## bismuth orthoniobate (BiNbO₄) (P1̄), Ir_Nb (site 1 of 2), sublattice concentration 1/4
rev-vdW-DF2 results
cell spin magnetic moment: 1.999 Bohr magnetons
highest spin moment of any atom: 0.951 Bohr magnetons

## N7 Nb4 Ta2 V1 (P6̄m2), Hf_Ta, 16.7% Hf doping
DFT (PBEsol) results
remark: doubtful
cell spin magnetic moment: 0.200 Bohr magnetons
highest spin moment of any atom: 0.022 Bohr magnetons

## O4 Sr5 (I4/m), W_Sr (5-fold site), sublattice concentration 1/20
AM05 results
remark: doubtful: the moment doesn't fit the electron count, so bands are partly filled on this k-mesh
cell spin magnetic moment: 3.341 Bohr magnetons
highest spin moment of any atom: 1.830 Bohr magnetons

## wurtz-stannite Cu₂HgSiS₄, Ru_Cu, sublattice concentration 1/8
vdW-DF-cx results
cell spin magnetic moment: 3.002 Bohr magnetons
highest spin moment of any atom: 1.927 Bohr magnetons

## B3 aluminium antimonide, Ni_Al, sublattice concentration 1/27
DFT (PBEsol) results
remark: doubtful: the moment doesn't fit the electron count, so bands are partly filled on this k-mesh
cell spin magnetic moment: 1.25 Bohr magnetons
highest spin moment of any atom: 0.459 Bohr magnetons

## Mg1 N8 Sc6 Sn1 (P4̄2m), C_N (next to 1 Mg and 3 Sc), sublattice concentration 1/16
DFT (PBEsol) results
cell spin magnetic moment: 1 Bohr magnetons
highest spin moment of any atom: 0.505 Bohr magnetons

## orthorhombic copper metagermanate, Zn_Cu, sublattice concentration 1/6
N12 results
remark: not the ground state; doubtful: the moment doesn't fit the electron count, so bands are partly filled on this k-mesh
cell spin magnetic moment: 3.288 Bohr magnetons
highest spin moment of any atom: 0.578 Bohr magnetons

## CsAlTe2 (C2/c), P substituting for Te, 1 in 24
r2SCAN+D3(BJ) results
cell spin magnetic moment: 1 Bohr magnetons
highest spin moment of any atom: 0.420 Bohr magnetons

## LiScTi2O6 (R3), neutral Li-on-Sc antisite, 40-atom cell
r2SCAN+D3(BJ) results
cell spin magnetic moment: 2 Bohr magnetons
highest spin moment of any atom: 0.478 Bohr magnetons

## 21R-carborundum (R3m), Se_C (site 1 of 7), 14.3% Se doping
r2SCAN+rVV10 results
remark: doubtful
cell spin magnetic moment: 0.247 Bohr magnetons
highest spin moment of any atom: 0.132 Bohr magnetons

## CdZn5S2Se4 (P1), Fe substituting for Zn (site 5 of 5), 1 in 10
DFT (PBEsol) results
cell spin magnetic moment: 4 Bohr magnetons
highest spin moment of any atom: 3.240 Bohr magnetons

## Al2 Bi1 Fe1 O6 (R3), V_O× (3-fold site), cell size N_atoms = 40
DFT (r2SCAN) results
remark: not the ground state; doubtful: a label or description may not fit the structure that was computed
cell spin magnetic moment: 18 Bohr magnetons
highest spin moment of any atom: 3.926 Bohr magnetons

## Al4 As8 Ga3 In1 (Pm), V_As× (site 6 of 8), cell size N_atoms = 64
DFT (r2SCAN) results
cell spin magnetic moment: 1 Bohr magnetons
highest spin moment of any atom: 0.122 Bohr magnetons

## Br1 Sb1 Sr2 (R3̄m), V_Sb×, cell size N_atoms = 28
RS-DDH results
remark: doubtful
cell spin magnetic moment: 1 Bohr magnetons

## In5Al3P7As (R3m), Sn substituting for P (site 6 of 7), 1 in 28
DFT (PBEsol) results
remark: doubtful: the moment doesn't fit the electron count, so bands are partly filled on this k-mesh
cell spin magnetic moment: 0.556 Bohr magnetons
highest spin moment of any atom: 0.103 Bohr magnetons

## Co1 Rh1 Ru1 (P3m1), Rh_Ru×, cell size N_atoms = 27
hybrid DFT (HSE06) results
remark: doubtful
cell spin magnetic moment: 26.47 Bohr magnetons